compound; space group; system; functional; remark; effective defect formation energy E_f,eff from the local Arrhenius slope of concentration at 300 °C, stoichiometric compound [eV]; apparent defect formation energy at 300 °C, 0.2 at.% excess Al [eV]; apparent defect formation energy at 300 °C, 0.2 at.% excess Ti [eV]
tetragonal Al3Ti; I4/mmm; Ti-on-Al antisite, D0_22 phase, 2-fold Wyckoff position with site symmetry 4/mmm; r²SCAN + dilute-defect thermodynamics; "not checked against measurements; uses lower magnetic states in which it wasn't relaxed"; 1.34; 2.68; 0.00